{"compound": "trigonal MgCdZn2O4", "space_group": "P3m1", "system": "neutral oxygen vacancy (next to 1 Mg and 3 Zn), 32-atom cell, from the pure elements", "method": "DFT (PBE)", "remark": "doubtful: it includes the strain energy of another functional's geometry", "formation energy [eV]": 4.13}
{"compound": "hexagonal boron phosphide", "space_group": "P-6m2", "system": "neutral oxygen interstitial defect, 36-atom cell, P-rich", "method": "DFT-LDA", "remark": "doubtful: it includes the strain energy of another functional's geometry", "formation energy [eV]": -1.72}
{"compound": "gallium nitride", "system": "neutral gallium vacancy, under +4.5% of biaxial strain in the (0001) plane, 36-atom cell, N-rich", "method": "DFT (PBE)", "formation energy [eV]": 5.71}
{"compound": "monoclinic Sn3GeSi8", "space_group": "Cm", "system": "neutral antisite germanium on the tin sublattice (site 2 of 3), 36-atom cell, from the pure elements", "method": "DFT (PBEsol)", "formation energy [eV]": -0.32}
{"compound": "orthorhombic SnSi3O8", "space_group": "Cmmm", "system": "neutral oxygen vacancy (next to 3 Si), 24-atom cell, from the pure elements", "method": "MACE-MPA-0 (machine-learned potential)", "formation energy [eV]": 6.47}
{"compound": "monoclinic GeSi2N4", "space_group": "P2_1/m", "system": "neutral silicon self-interstitial, 28-atom cell, from the pure elements", "method": "SCAN", "remark": "doubtful: it includes the strain energy of another functional's geometry", "formation energy [eV]": 3.97}
{"compound": "HfTi3N4", "space_group": "P4/mmm", "system": "neutral N vacancy (next to 1 Hf and 5 Ti), 32-atom cell, from the pure elements", "method": "PET-OMat-S (machine-learned potential)", "formation energy [eV]": 2.88}
{"compound": "tetragonal tungsten trioxide", "space_group": "P4/nmm", "system": "neutral oxygen vacancy (next to 1 W), 32-atom cell, O-rich", "method": "RPBE", "remark": "doubtful: it includes the strain energy of another functional's geometry", "formation energy [eV]": 3.21}
{"compound": "tetragonal Nb2WCrN2", "space_group": "P4mm", "system": "neutral niobium vacancy (site 2 of 2), 24-atom cell, from the pure elements", "method": "DFT (r2SCAN)", "formation energy [eV]": 3.47}
{"compound": "Sn3SeTe2", "space_group": "P-3m1", "system": "neutral Te interstitial, 24-atom cell, from the pure elements", "method": "DFT (PBE)", "remark": "doubtful: it includes the strain energy of another functional's geometry", "formation energy [eV]": 3.84}
{"compound": "orthorhombic TiPtSi", "space_group": "Pnma", "system": "neutral titanium vacancy, 24-atom cell, from the pure elements", "method": "DFT (PBE)", "remark": "doubtful: it includes the strain energy of another functional's geometry", "formation energy [eV]": 3.06}
{"compound": "monoclinic Ta2Nb4AsP5", "space_group": "Cm", "system": "neutral niobium vacancy (site 2 of 4), 36-atom cell, from the pure elements", "method": "DFT (PBEsol)", "formation energy [eV]": 4.64}
{"compound": "monoclinic InGa2N3", "space_group": "Cm", "system": "neutral gallium vacancy (site 1 of 4), 24-atom cell, from the pure elements", "method": "PET-OMat-S (machine-learned potential)", "formation energy [eV]": 7.14}
{"compound": "In5PAs2Sb2", "space_group": "Cm", "system": "neutral As vacancy (site 2 of 2), 30-atom cell, from the pure elements", "method": "PET-OMat-S (machine-learned potential)", "formation energy [eV]": 2.01}
{"compound": "hexagonal InGaSe2", "space_group": "P6_3mc", "system": "neutral selenium vacancy (next to 3 In), 32-atom cell, from the pure elements", "method": "DFT-LDA", "remark": "doubtful: it includes the strain energy of another functional's geometry", "formation energy [eV]": 2.19}
{"compound": "Li2Ga", "space_group": "Cmcm", "system": "neutral Li vacancy (14-fold site), 36-atom cell, Ga-rich", "method": "DFT-LDA", "remark": "doubtful: it includes the strain energy of another functional's geometry", "formation energy [eV]": 0.32}